Simulation summary

With DD-RSH-CAM, we obtain for P on the Mg site (P(Mg)) in Zn7MgSe8 [F-43m] (chemically ordered alloy) a d_min(P–Se), q = 0 of 2.46 Å, a P off-site displacement, q = 0 of 0.92 Å, a d_min(P–Zn), q = -1 of 2.43 Å and a P off-site displacement, q = -1 of 0.85 Å.